{"formula": "hafnon (HfSiO₄)", "case": "phosphorus–vacancy complex (PSi–VO), charge -1, atom: P with 2 O at 1.65 Å and 1 Si at 2.36 Å, part of the defect", "xc": "DFT-r2SCAN", "ground-state partial charge on phosphorus from Bader analysis [e]": 0.93}
{"formula": "InP", "case": "magnesium–tin complex (MgIn–SnIn), charge 0, atom: P with 1 Sn at 2.50 Å, 1 Mg at 2.55 Å and 2 In at 2.58 Å, 2.5 Å from the defect", "xc": "DFT-r2SCAN", "ground-state partial charge on phosphorus from Bader analysis [e]": -1.02, "defect-induced change in the Bader charge on phosphorus [e]": -0.20}
{"formula": "additional phosphorus atom in the amorphous Zr₄₁Si₁₁N₄₈ matrix", "case": "relaxed from the largest voids, mean over sites", "xc": "DFT-r2SCAN", "remark": "a learned potential made the glass", "Bader effective charge of P at its stable site, positive for electron loss [e]": -1.14, "P Bader volume at the local minimum [Å^3]": 23.3, "magnetic moment on P at its relaxed site [μB]": 0, "equilibrium distance between P and the closest atom [Å]": 2.17}